Pd3PtAg2S6 (P-3m1), at 4 GPa
functional: HSE06
wavenumber of the lowest-lying optical phonon at the Brillouin zone centre (negative if imaginary): 56.57 cm⁻¹